DFT results

RuZrHf$_{5}$S (space group P1) was studied in DFT (r2SCAN), where its mean shortest distance from Hf to any other atom equals 2.490 Å.